orthorhombic TiTaRuAl (space group Pmmm); DFT-PBEsol (remark: without LO-TO splitting); top optical phonon: 377 cm⁻¹
tetragonal TaNi₂Ag (space group P4/mmm), with the lattice vectors of VNi₂Ag; MACE-MPA-0 (machine-learned potential) (remark: without LO-TO splitting); top optical phonon: 231 cm⁻¹
monoclinic TiSTe (space group C2/m); rVV10 (remark: without LO-TO splitting); top optical phonon: 340 cm⁻¹
rhombohedral ordered In₀.₅Al₀.₅P₀.₇₅Sb₀.₂₅ (space group R3m), +2% equibiaxial strain in (112̄0); DFT (LDA) (remark: without LO-TO splitting); top optical phonon: 420 cm⁻¹